r²SCAN+rVV10 run on C7H20Cl3CoN4O5 (Pc) finished: E_f = -0.36 eV/atom
r²SCAN run on Ag4Ga3La2Mg (P-4m2, No. 115) finished: E_f = -0.38 eV/atom
r²SCAN run on IrNd6O12 (R-3, No. 148) finished: E_f = -3.07 eV/atom
r²SCAN+rVV10 run on DyEr3Na4Se8 (R-3m, No. 166) finished: E_f = -1.99 eV/atom
r²SCAN run on ScMgPdPt (F-43m) finished: E_f = -1.01 eV/atom
r²SCAN run on CFe2Ga2La2 (C2/m, No. 12) finished: E_f = -0.36 eV/atom
r²SCAN run on Co2Hf2InIr2Zn (P-4m2, No. 115) finished: E_f = -0.55 eV/atom
r²SCAN+rVV10 run on AgCl5RbY (C2/c, No. 15) finished: E_f = -2.09 eV/atom
r²SCAN+U+rVV10 run on C12H44Cl2MnN8O10 (P-1, No. 2) finished: E_f = -0.53 eV/atom
r²SCAN run on Ag5F2O4V (Amm2, No. 38) finished: E_f = -1.21 eV/atom
r²SCAN run on HgNpO6Sr2 (C2/m, No. 12) finished: E_f = -2.65 eV/atom
r²SCAN run on NdOs2Si2 (I4/mmm) finished: E_f = -0.76 eV/atom
r²SCAN+rVV10 run on CuSb2 (P-3m1) finished: E_f = 0.11 eV/atom
r²SCAN run on PdTa2Ti (P4mm, No. 99) finished: E_f = -0.21 eV/atom
r²SCAN run on BaLa2Rh9 (R-3m) finished: E_f = -0.39 eV/atom
r²SCAN run on BaAg2Pa2O7 (Immm) finished: E_f = -2.81 eV/atom